Calculated properties

* LiZrPtIn (F-43m): DFT (r2SCAN) E_form -0.9 eV atom⁻¹
* LiNbWO6 (P1): r²SCANh E_form -2.5 eV atom⁻¹
* Au7InGa3Rh3O14 (R3): DFT (r2SCAN) E_form -1.0 eV atom⁻¹
* MgCd2Sb2 (P-3m1): r²SCAN+rVV10 E_form -0.2 eV atom⁻¹
* Cu2In2Mo9Se11 (C2/c): hybrid DFT (HSE06) E_form -0.5 eV atom⁻¹
* wurtsalt ZnZrN2: DFT (r2SCAN) E_form -1.1 eV atom⁻¹
* ZrNbFeCoSnTe (R3m): r²SCAN+rVV10 E_form -0.4 eV atom⁻¹
* ZrAuGa (F-43m): HSEsol E_form -0.7 eV atom⁻¹